Calculated properties

| crystal | system | functional | remark | result |
|---|---|---|---|---|
| the gas-phase dissociative ionization e⁻ + RhCp(PMe3) → RhCp⁺ + PMe3 + 2 e⁻ | - | B2GP-PLYP-D3(BJ)//ωB97X-D3(BJ) | not checked against measurements; a ground state's spin is unsure | thermochemical threshold energy at 0 K 8.56 eV |
| 3-hexyne adsorbed on hydroxylated α-Al2O3(0001), with 15.3 bridging OH per nm² | non-dissociative adsorption, θ = 0.73 nm⁻² | r2SCAN+rVV10 | not checked against measurements | adsorption energy (negative if bound) -0.77 eV |
| the Σ11 (441)/(-2-25)[1-10] asymmetric tilt grain boundary in CsCl-type RuAl | - | RPBE | not checked against measurements | grain boundary energy 1.559 J/m² |
| sinoite (disilicon dinitride oxide) | complex of an oxygen-on-nitrogen antisite defect and a missing nitrogen atom (ON–VN), charge +1, spin 1/2, about C1 symmetry, nucleus: O with 2 Si at 1.61 to 1.64 Å, 1.61 Å from the atom with the most spin | HSE06 | this charge is never the stable one | isotropic ¹⁷O hyperfine coupling a -38.0 MHz; axial ¹⁷O hyperfine coupling b (A∥ = a + 2b) -11.5 MHz; quadrupole coupling eQVzz/h of ¹⁷O -4.93 MHz; field-gradient asymmetry η 0.28; net spin on the atom (in its Voronoi cell) 0.069 electrons; net s spin on the atom (in its PAW sphere) 0.005 electrons |
| first intermediate in the aqueous cleavage of the Si-O bond of Si(OH)3-OHf(OH)3 (a cluster model of a silicate of Hf) by acid hydrolysis with H3O⁺ | 3 further explicit waters, etchant at 1 mol/L, associative path; at this point: adduct | B3LYP-D4/C-PCM | - | Si-O distance (bond to the leaving group) 1.712 Å |
| TaN(001)/a-HfO2/TaN(001) stack with 4.8 extra O atoms per nm² | N atom (bonded to 2 Ta at 1.98 to 2.04 Å and 1 Hf at 2.08 Å; 1.2 Å from the defect's centre; 1.5 Å into the amorphous HfO2 from the electrode's outer plane) at an O vacancy (2.0 Å into the amorphous HfO2 from the electrode's outer plane) in a stack | LAK ΔSCF on r2SCAN geometries | atoms' shifts narrowly missed their lab check; one small model of the interface; the stack has a lower, rebuilt form; includes a wider rearrangement of the stack; atoms move off their sites; a lower structure may be missing | core-level N 1s binding-energy shift (relative to the same atom without the defect) -1.20 eV |
| TiN(001)/a-HfO2/TiN(001) stack with 5.2 extra O atoms per nm² | Hf atom (bonded to 5 O at 1.88 to 2.15 Å; bonded to the added O; 3.4 Å into the amorphous HfO2 from the electrode's outer plane) at interstitial O (4.3 Å into the amorphous HfO2 from the electrode's outer plane) in a stack | LAK ΔSCF on r2SCAN geometries | atoms' shifts narrowly missed their lab check; one small model of the interface; the stack has a lower, rebuilt form; includes a wider rearrangement of the stack; atoms move off their sites; the frozen core made Hf's shifts 21% too large in test molecules | core-level Hf 4f binding-energy shift (relative to the same atom without the defect) -0.68 eV |
| amorphous In-Ga-Zn oxide (In:Ga:Zn = 5:1:3) | O atom (bonded to 2 In and 2 Zn at 1.91 to 2.34 Å), defect-free, quenched sample 4 | r2SCAN with semicore states | such values missed their lab check; a learned potential made the glass | quadrupole coupling C_Q of ¹⁷O 4.01 MHz |
| amorphous AlF3 | top Al atom (originally bonded to 5 F) carrying 1 H (the surface has 1 F fewer), 1.39 nm² cell | r2SCAN+rVV10 | one site of one small amorphous model | Bader charge of the Al atom 2.55 e; outward displacement of the Al atom 0.05 Å; length of the Al atom's shortest bond to the surface 1.81 Å; number of the Al atom's remaining bonds to the surface 4 |
| gaseous NiFCl | name: chlorofluoronickel | ωB97M-V//ωB97X-D3(BJ) | not checked against measurements; a ground state's spin is unsure | adiabatic ionization energy 11.69 eV |
| bare Mo(110) | ordered monolayer of the amine C18H39N (R-NH2 → RNH2*, R = octadecyl), 4.09 molecules per nm², 2 per cell | BEEF-vdW on rev-vdW-DF2 geometries | this kind of calculation missed its lab check; such changes were mostly too negative | change in work function on coating -2.47 eV |
| SiCl4 adsorbed on hydroxylated anatase TiO2(001), with 4.7 terminal OH per nm² | coverage 0.78 per nm², intact | r2SCAN+rVV10 | the real surface's reconstruction is left out | deformation energy of the surface 2.26 eV; deformation energy of the adsorbate 2.95 eV; interaction energy of the deformed adsorbate and surface -5.96 eV; nonlocal dispersion term of the adsorption energy -0.55 eV; zero-point energy change on adsorption 0.03 eV; highest harmonic wavenumber of the adsorbate 858 cm-1 |